Calculations on YH2F [P4/mmm] with PBEsol (remark: without LO-TO splitting) yield a highest phonon wavenumber at q = 0 (without LO–TO splitting) of 1394 cm⁻¹.